First-principles data

With PBEsol, we obtain for VRh3 (P63/mmc, #194) a bulk resistivity at room temperature of 11.5 uOhm cm. Calculations on SrCaGe2Se4 (P2/m) (+2.4% biaxial strain in the (001) plane, other dimensions held) with optB88-vdW yield an E_strain of 10.21 meV atom⁻¹ and an average in-plane normal stress (+ tensile, − compressive) of 2.517 GPa. Calculations on TiGe3N4O2 (P1) with r2SCAN yield a static εr of 8.0. With LDA, we obtain for Sc2RuNi (P4/mmm, #123) an E_form of -0.61 eV atom⁻¹. Calculations on Mg2Zn3S4Te (R3m, #160) with AM05 (remark: doubtful: it includes the strain energy of another functional's geometry) yield an E_form of -0.80 eV atom⁻¹. Calculations on Ti2CSi MAX phase (+1.5% biaxial strain in the (0001) plane, other dimensions held) with LDA yield a mean density of states in a window of roughly ±0.2 eV centred on EF of 0.405 states/eV per atom. Calculations on Mg3Zn2Se2Te3 (R3m, #160) with r2SCAN yield a mean atomic volume of 28.8 A^3/atom. Calculations on In2NP (R3m, #160) with vdW-DF-C09 yield a mean density of states in a window of roughly ±0.2 eV centred on EF of 0.128 states/eV per atom.